Simulation summary

With ωB97M-V//ωB97X-D3(BJ), we obtain for the gas-phase dissociation InMe2(OiPr)⁺ → InMe2⁺ + OiPr (remark: not checked against measurements) a dissociation energy (T = 0 K) of 1.17 eV.
With ωB97M-V//ωB97X-D3(BJ), we obtain for the breakup of the free negative ion GaCl2(NH2)⁻ into GaCl(NH2)⁻ and Cl fragments (remark: not checked against measurements) a dissociation energy (T = 0 K) of 3.15 eV.
With ωB97M-V//ωB97X-D3(BJ), we obtain for the gas-phase dissociation Hf(NMe2)3(OiPr)⁺ → Hf(NMe2)3⁺ + OiPr (remark: not checked against measurements) a dissociation energy (T = 0 K) of 3.67 eV.
Calculations on the gas-phase dissociation CF3CF2CH3⁻ (much stretched) → CH3CFCF3⁻ + F (parent molecule: 1,1,1,2,2-pentafluoropropane) with ωB97M-V//ωB97X-D3(BJ) (remark: not checked against measurements; the ion is at best metastable) yield a dissociation energy (T = 0 K) of 2.87 eV.
Calculations on the gas-phase dissociation TaHCl4⁻ → TaHCl3 + Cl⁻ with ωB97M-V//ωB97X-D3(BJ) (remark: not checked against measurements) yield a dissociation energy (T = 0 K) of 2.59 eV.
With ωB97M-V//ωB97X-D3(BJ), we obtain for the gas-phase dissociation PbF2⁻ → PbF⁻ + F (remark: not checked against measurements) a dissociation energy (T = 0 K) of 4.77 eV.
With ωB97M-V//ωB97X-D3(BJ), we obtain for the gas-phase dissociation RuOF4⁺ → RuOF3⁺ + F (remark: not checked against measurements) a dissociation energy (T = 0 K) of 1.70 eV.
With ωB97M-V//ωB97X-D3(BJ), we obtain for the dissociation of CH2⁻ into CH and H⁻ in the gas phase (remark: not checked against measurements) a dissociation energy (T = 0 K) of 4.18 eV.
With ωB97M-V//ωB97X-D3(BJ), we obtain for the gas-phase dissociation ReOF3⁺ → ReF3 + O⁺ (remark: not checked against measurements) a dissociation energy (T = 0 K) of 10.02 eV.
With ωB97M-V//ωB97X-D3(BJ), we obtain for the dissociation of SiCl(NCO)⁻ into Si(NCO) and Cl⁻ in the gas phase (remark: not checked against measurements) a dissociation energy (T = 0 K) of 2.05 eV.
With ωB97M-V//ωB97X-D3(BJ), we obtain for the Rh(N2) + CO⁺ product channel in the gas-phase dissociation of Rh(CO)(N2)⁺ (remark: not checked against measurements) a dissociation energy (T = 0 K) of 8.60 eV.
With ωB97M-V//ωB97X-D3(BJ), we obtain for the gas-phase dissociation GaMe2(StBu)⁺ → GaMe2⁺ + StBu (remark: not checked against measurements) a dissociation energy (T = 0 K) of 1.40 eV.